Computed values

short-circuited Pt(111)/wurtzite Al₀.₆₇Sc₀.₃₃N(0001)/Pt(111) capacitor, 8 cation planes thick, ordered alloy with zigzag chains of the rarer cation, fcc Pt strained to fit the film, abrupt single-domain model, polarized from bottom to top, with one added H atom in the layer of cation plane 6 from the bottom, one per 55 Å², neutral cell, planes counted from the interface that the polarization points away from by r²SCAN+rVV10 (remark: not checked against measurements) => out-of-plane polar shift between the cation and anion sublattices at cation layer 7 0.58 angstrom, out-of-plane polar shift between the cation and anion sublattices at cation layer 8 0.63 angstrom